DFT results

GGA-PBE predicts that LuAlO3 (space group C2/m) (at 6 GPa) has a lattice parameter along the a axis of 11.18 Å, a length of lattice vector b of 3.093 Å, a cell parameter along the c axis of 6.684 Å, a density of 7.389 g/cm^3, a mean nearest-neighbour distance of 1.944 Å and a shortest O–neighbor distance in the first coordination shell of 1.777 Å. Experiment gives LuAlO3 (perovskite, Pnma) at ambient pressure a density of 8.34 g/cm³ (single crystal).

r2SCAN meta-GGA predicts that TaTi2C2Si (space group P-6m2) has a lattice parameter along the a axis of 3.104 Å, a cell parameter along the c axis of 17.66 Å, a density of 7.412 g/cm^3 and a mean nearest-neighbour distance of 2.233 Å.